Simulation summary

Q: What does r²SCAN give for Si substituting for Ti at the (001) stacking fault in titanium disilicide (space group Fddd, #70) (R = 1/4[110], b < a < c setting)?
A: The silicon Bader net charge at the nearest site to the fault plane is -0.16 e, the nearest-neighbour distance of Si at the site closest to the fault plane is 2.432 Å, the Bader charge of Si far from the fault is -0.09 e, the d_NN(Si) far from the fault is 2.431 Å and the relaxation volume far from the fault is 1.3 Å³.

Q: What does HSE06 on r²SCAN+rVV10 geometries give for Pca2₁ HfO2 with 9.38% Mn on cation sites, compensated by vacancies on 4.69% of O sites (σ = 0, one Hf29Mn3O61 SQS supercell, coherent polarization reversal with polar/spacer layer exchange) (remark: not checked against measurements; the polar phase is strongly distorted)?
A: The barrier height for polarization switching is 55.0 meV per formula unit.

Q: What does rev-vdW-DF2 give for nickel cluster (n = 6) on a graphene support (lowest-energy isomer identified, without surface reaction) (remark: the same calculation in r2SCAN+rVV10 missed its lab check; the program warned about an electronic state)?
A: The E_b/n relative to isolated gas-phase atoms (positive = bound) is 2.85 eV.

Q: What does ωB97X-D3(BJ) give for the activated complex of the bimolecular gas-phase abstraction in which SiH2Cl2 and CF3 react to form SiHCl2 and CHF3 (along the doublet reaction coordinate)?
A: The length of the breaking Si–H bond is 1.61 Å, the Mayer bond order of the breaking Si–H bond is 0.67, the forming C–H bond length is 1.56 Å and the Mayer bond index for the forming C-H bond is 0.31.

Q: What does ωB97M-V/SMD//B3LYP-D4 give for the first transition state in the aqueous cleavage of the Si-Ge bond of Si(GeH3)3-GeH3 (a cluster model of SiGe) by HF2⁻ (3 further explicit waters, etchant at 1 mol/L, associative path; at this point: Si-F forms and 2 H transfers)?
A: The Wiberg bond index of the Si–Ge bond to the leaving group is 0.96, the IAO atomic charge at the Si centre is 0.27 e, the leaving Ge atom charge (IAO) is 0.24 e and the Si-F WBO (bond being formed) is 0.20.

Q: What does transition-state theory on HSE06-D3(BJ)//r²SCAN+rVV10 give for the etch step (*Si)3SiH + HF(g) + H2O(g) → (*Si)2SiHF + *SiH + H2O(g) (HF breaking the Si-Si back bond, with H2O as the proton's relay) on Si(111) capped by a monolayer of H, one on each topmost Si (1.15 nm² supercell) (remark: r2SCAN+rVV10 missed its lab check on barriers)?
A: The log10 of the rate constant (s⁻¹) from the adsorbed state at 25 °C is -25.5, the log10 of the rate constant (s⁻¹) from the adsorbed state at 250 °C is -10.0 and the log10 of the rate constant (s⁻¹) from the adsorbed state at 600 °C is -1.7.

Q: What does HSE06 at r²SCAN's lattice give for Ga on Hf's site next to interstitial H in HfZrO4 (space group Pc) (polar orthorhombic phase, Hf and Zr in alternate (001) planes, charge 0, C1 symmetry, local vibrational mode: the highest of 2, mainly a stretch of O-H)?
A: The harm. freq. is 3562 1/cm.

Q: What does ωB97M-V//PBE0-D3(BJ) give for the gas-phase reaction ZrMe4 + NH3 → ZrMe3(NH2) + CH4 (remark: not checked against measurements)?
A: The molar enthalpy of reaction, Δ_rH_m, at 298 K is -114.6 kJ/mol, the ΔG_r at 298 K and 1 bar is -117 kJ/mol, the ΔG_r at 500 K and 1 bar is -119 kJ/mol and the ΔG_r at 700 K and 1 bar is -121 kJ/mol.

Q: What does r²SCAN-D4/SMD//B3LYP-D4 give for the aqueous cleavage of the Si-Si bond of SiHF-Si on an edge of a ten-atom cage cut from silicon and capped with H, as on a (100) face (a cluster model of silicon) by HF2⁻ (3 further explicit waters, etchant at 1 mol/L, an alternative to the lowest path found, associative path) (remark: this method missed its lab check; rough, as a constrained structure stands in for a saddle)?
A: The Δ‡G at 25 °C (greatest increase from the reactants or any preceding local minimum) is 57.6 kJ/mol.

Q: What does ωB97M-V without VV10//ωB97X-D3(BJ) give for gaseous NbOCl2 (name: dichlorooxoniobium)?
A: The electric dipole moment is 0.96 D.

Q: What does r²SCAN+rVV10 give for a C atom (bonded to 3 H and N; C-N 1.47 Å; one of 6 alike) of intact adsorbed Ti(NMe2)4 on bare NiAl(110) (coverage 1.08 per nm²)?
A: The shortest C–H bond is 1.09 Å, the d_max(C–H) is 1.10 Å and the z − z(top heavy atom of the adsorbate-free surface) is 2.9 Å.

Q: What does RPBE on r²SCAN geometries give for vacancy-mediated migration of Ru in tantalum disilicide (space group P6_222, #180) (Ta-substitutional, in a pair with V_Ta, rich limits at Δμ_i = 0 or zero vacancy formation energy, whichever is reached first, without other compounds) (remark: the same calculation in r2SCAN missed its lab check; an upper bound; diffusion in real samples may be far faster)?
A: The activation energy for diffusion including vacancy formation in the tantalum-rich limit is 8.25 eV and the activation energy for diffusion including vacancy formation in the silicon-rich limit is 6.92 eV.

Task: estimate the transition-state theory on HSE06-D3(BJ)//r²SCAN+rVV10 with a ωB97M-V cluster correction result for the reaction Si2H6(g) → SiH3* + SiH3* (dissociative adsorption; SiH3 goes to the Si atom and SiH3 to the Sn atom) at the two atoms of one dimer (bare Si and bare Sn) on Si(001)-(2×1):H surface, apart from the reacting sites (2.36 nm² supercell) (remark: r2SCAN+rVV10 missed its lab check on barriers; one fragment hasn't reached its own site).
Answer: log rate (base 10, s⁻¹ per free site) with the gas at 1 Torr as the initial state, at 400 °C 2.4, log rate (base 10, s⁻¹ per free site) with the gas at 1 Torr as the initial state, at 600 °C 2.3, log rate (base 10, s⁻¹ per free site) with the gas at 1 Torr as the initial state, at 800 °C 2.2, log rate (base 10, s⁻¹ per free site) with the gas at 1 Torr as the initial state, at 1000 °C 2.2, log10 of the rate constant in s⁻¹ from the adsorbed state at 400 °C 8.8 and log10 of the rate constant in s⁻¹ from the adsorbed state at 600 °C 9.5

Task: estimate the ωB97M-V//PBE0-D3(BJ) result for the gas-phase reaction ScEt3 → ScEt2 + Et (remark: not checked against measurements).
Answer: ΔH_diss(298 K) of the bond 286.5 kJ/mol, ΔG_r at 298 K and 1 bar 232 kJ/mol, ΔG_r at 500 K and 1 bar 194 kJ/mol and ΔG_r at 700 K and 1 bar 157 kJ/mol

Q: What does transition-state theory on r²SCAN+rVV10 give for tetrakis(dimethylamido)zirconium adsorbed on a full inhibitor layer of acetic acid (bound by AcOH + OH* → C2H3O2* + H2O; 3.4 per nm²) on amorphous SiO2 with 4.1 OH per nm² (1.45 nm² cell, gas at 10 Pa) (remark: not checked against measurements; one patch of a glass that a learned potential made; the slab has a lower form; with estimated vibrations)?
A: The log10 θ_mol,eq (fractional, non-reactive) at 250 °C is -8.7.

Q: What does B2GP-PLYP-D3(BJ)//ωB97X-D3(BJ) give for the gas-phase dissociative ionization e⁻ + NHEt → CH2=NH⁺ + CH3 + 2 e⁻ (parent molecule: ethylaminyl radical) (remark: not checked against measurements)?
A: The thermochemical reaction threshold ΔE(0 K) is 10.66 eV.

Q: What does HSE give for a C–vacancy defect pair (C_Al–V_Al) in alpha-aluminum oxide (charge -1, spin 1/2, about C1 symmetry, nucleus: O with 4 Al at 1.86 to 2.05 Å, 2.32 Å from the atom with the most spin)?
A: The oxygen-17 hyperfine interaction tensor eigenvalue closest to zero is -5.18 MHz, the intermediate-magnitude principal value of the ¹⁷O hyperfine tensor is -5.23 MHz, the largest-magnitude principal value of the ¹⁷O hyperfine tensor is -69.1 MHz and the core contribution to the ¹⁷O Fermi contact term is 17.4 MHz.

Task: estimate the r²SCAN+rVV10//rev-vdW-DF2 result for CHCOH on Ru(10-11) (remark: the same calculation in rev-vdW-DF2 missed its lab check).
Answer: E_ad (negative = bound) -4.24 eV and formation energy referenced to gas-phase CH4, H2O and H2 1.75 eV

Task: estimate the r²SCAN+rVV10 result for the reaction Si2H6(g) → SiH3* + SiH3* (dissociative adsorption; SiH3 goes to the Si atom and SiH3 to the C atom) at the two atoms of one dimer (bare Si and bare C) on otherwise H-covered Si(001)-2×1 (2.36 nm² cell).
Answer: ZPE(TS) − ZPE(adsorbed state) -0.05 eV, change in the transition-state energy on including ZPE, versus separated reactants -0.02 eV, ΔE_ZPE of adsorption, prior to reaction 0.03 eV and zero-point vibrational contribution to the energy of reaction, with the separated reactants as the zero of energy and the product as the final state 0.06 eV

Task: estimate the harmonic transition-state theory on optB88-vdW//rev-vdW-DF2 result for the elementary step Ir(C2H5)F5* + * → IrF5* + C2H5* on Ir(111) (remark: the same calculation in rev-vdW-DF2 missed its lab check on barriers; only an estimate, as no saddle converged).
Answer: log10 k_fwd (s⁻¹) at 200 °C -2.9, log10 k_fwd (s⁻¹) at 300 °C -0.2, log10 k_fwd (s⁻¹) at 400 °C 1.8 and log10 of the reverse rate coefficient in s⁻¹ per surface site at 300 °C, for unit coverages of the reacting species -2.4

Q: What does harmonic transition-state theory on RPBE//rev-vdW-DF2 give for the reaction CNH2* → NH2* + C* on Al/Sc-terminated Al3Sc(111) (remark: an adsorbed atom has sunk below the surface)?
A: The log10 of the reverse rate coefficient in s⁻¹ per surface site at 300 °C, for unit coverages of the reacting species is -6.8.

Q: What does ωB97X-D3(BJ) give for the transition state of the gas-phase abstraction Ru(EtCp)(dmpd) + H → Ru(cyclo[C(CH2CH2)CHCHCHCH])(dmpd) + H2 (doublet path; dmpd: 2,4-dimethylpentadienyl)?
A: The magnitude of the imaginary vibrational frequency is 1401 1/cm, the Σq_Hirshfeld (atoms of reactant 1) is 0.04 e and the summed atomic spin populations Σρ_spin of the reactant 1 fragment is 0.61.

Q: What does r²SCAN + Boltzmann transport with a constant mean free path give for Chevrel-phase YMo6S8 (r2SCAN-relaxed structure) (remark: this method missed its lab check; so anisotropic that a polycrystal's value can lie far from the mean)?
A: The 295 K Hall concentration (unsigned, from the mean Hall coefficient) is 0.349 ×10²² cm⁻³ and the ratio of Hall mobility to mean free path (in nm) at 295 K is 3.76 cm²/Vs.

Q: What does scalar-relativistic LDA give for a single gas-phase pair of neutral Be and Bi atoms (lowest electronic state found, relative to the separated-atom limit) (remark: not checked against measurements)?
A: The pair potential V(r) at r = 0.45 Å is 776.0 eV, the pair potential V(r) at r = 0.5 Å is 580.0 eV, the pair potential V(r) at r = 0.6 Å is 340.9 eV and the pair potential V(r) at r = 0.7 Å is 205.2 eV.

Task: estimate the HSE06+D3(BJ) result for an O dangling bond (backed by two Hf) with Cl in place of the O near the interface of amorphous HfO2 on monolayer WS2 (depth in a-HfO2 = 1.4 Å, relative to interface 2) (remark: one site in one model; not checked against measurements).
Answer: passivation reaction energy (negative if exothermic) exchanging atoms with Cl2 molecules and O2 molecules (Fermi level at mid-gap of monolayer WS2) -0.33 eV

Q: What does GGA-PBEsol give for the fcc Cu(111) / bcc Mo(110) junction (the lowest in energy of 3 small samples, listed from the bottom up, matched at 10:8 surface cells, strained by up to 0.9%, each crystal's close-packed rows turned from the last one's by 6°, with about 25% of the atoms exchanged at random between the two interfacial planes) (remark: the same calculation in r2SCAN missed its lab check; the mixing is imposed, and needn't be stable)?
A: The W_adh for Cu (bottom)/Mo (top), incl. unmixing energy is 3.25 J m-2.

Task: estimate the rev-vdW-DF2//r²SCAN+rVV10 result for aluminum (111) surface, bare before adsorption, with 3.6 × 10¹⁴ Br atoms/cm² adsorbed (0.83 nm² supercell) (remark: r2SCAN+rVV10 missed its lab check on level shifts).
Answer: electronic work function 5.07 eV and Φ(modified) − Φ(unmodified) 0.83 eV

Q: What does rev-vdW-DF2 give for an adatom of W on free-standing monolayer h-BN (remark: not checked against measurements)?
A: The binding energy of the free neutral atom to the sheet (positive if bound) is 0.36 eV.

Q: What does ωB97M-V/SMD//B3LYP-D4 give for H2PO4⁻-assisted hydrolysis of the Si–O bond in Si(OSiH3)2F-OSiH3 (SiO2 cluster model) in aqueous solution (3 added explicit waters, c(etchant) = 1 mol/L, along the associative path) (remark: this method missed its lab check)?
A: The electronic energy of the reactant complex relative to the isolated reactants is -38.7 kJ/mol, the electronic energy of the first saddle point (Si–O bond formation) measured from the separated reactants is -17.5 kJ/mol, the electronic energy change from the separated reactants to the first intermediate (adduct) is -32.9 kJ/mol, the electronic energy ΔE of the second TS (transfer of H) measured from the separated reactants is -25.4 kJ/mol, the relative electronic energy of the second intermediate (adduct, separated reactants set to zero) is -32.3 kJ/mol and the electronic energy ΔE of the third TS (transfer of H) measured from the isolated reactants is -17.3 kJ/mol.

Q: What does r²SCAN give for N bound to the Ni vacancy in nickel monosilicide (space group Pnma, #62) (remark: not checked against measurements)?
A: The common logarithm of the vacancy content per matrix atom that puts half of the N in N–vacancy complexes at 100 °C is -27.0, the common logarithm of the vacancy content per matrix atom that puts half of the N in N–vacancy complexes at 400 °C is -15.1 and the common logarithm of the vacancy content per matrix atom that puts half of the N in N–vacancy complexes at 800 °C is -9.6.

Task: estimate the r²SCAN + Boltzmann transport with a constant relaxation time result for ZrCuGa (space group P6_3/mmc, #194) (r2SCAN-relaxed structure) (remark: this method missed its lab check on Hall coefficients for a constant mean free path; the lattice has imaginary phonons at 295 K in one or more functionals).
Answer: ordinary low-field Hall coefficient R_H for B ∥ a at 295 K (negative for electrons) 0.342 ×10⁻¹⁰ m³/C, R_H (ordinary, B → 0, B ∥ c, T = 295 K, negative if electron-like) 5.80 ×10⁻¹⁰ m³/C and directional mean of the ordinary Hall coefficient for ω_cτ ≪ 1 at 295 K (R_H < 0 for electrons) 2.16 ×10⁻¹⁰ m³/C

Q: What does r²SCAN+rVV10 give for zinc blende AlN with Lu on 50% of the cation sites (stress-free, one quasi-random Al24Lu24N48 cell)?
A: The volume per cation is 26.37 Å³.